Calculated properties

crystal; symmetry; system; theory; avg. 1NN radial relaxation around the defect (+ outward, − inward) [Å]; maximum host-atom displacement [Å]
stishovite (SiO2); P42/mnm; neutral Si vacancy, 24-atom cell; GGA-PBEsol; 0.110; 0.139
AlB2-type TiB2; P6/mmm; neutral Ti vacancy, 24-atom cell; r²SCAN; -0.001; 0.013
PdPtTe2Se2; P3m1, No. 156; neutral Te vacancy defect (next to 3 Pd), 24-atom cell; GGA-PBEsol; 0.035; 0.123
Ge3Si5; P3m1, No. 156; neutral Ge vacancy defect (site 1 of 3), 32-atom cell; GGA-PBE; -0.169; 0.196
Sn3Ge5; P3m1, No. 156; neutral Sn vacancy defect (next to 4 Sn), 32-atom cell; GGA-PBE; -0.566; 0.608
TiIrSi; Pnma; neutral Si-on-Ti antisite, 24-atom cell; GGA-PBEsol; 0.007; 0.260
Au4Al5Ga3; P-43m, No. 215; neutral Ga on the Au site, 24-atom cell; GGA-PBE; 0.034; 0.088
Sn2GeSiO8; Cmm2, No. 35; neutral Si on the Ge site, 48-atom cell; GGA-PBEsol; -0.079; 0.091
ZrTi3O8; C222, No. 21; neutral O vacancy defect (site 1 of 3), 36-atom cell; GGA-PBEsol; 0.045; 0.173
In2Al3As2Sb3; Cm, No. 8; neutral Al vacancy defect (site 1 of 3), 30-atom cell; r²SCAN; -0.212; 0.338
TaSi2C3; P3m1, No. 156; neutral Ta on the Si site (site 4 of 4), 48-atom cell; r²SCAN; 0.114; 0.129
NbMoAl6; P4/mmm; neutral Al vacancy (next to 8 Al and 4 Nb), 32-atom cell; GGA-PBE; -0.046; 0.086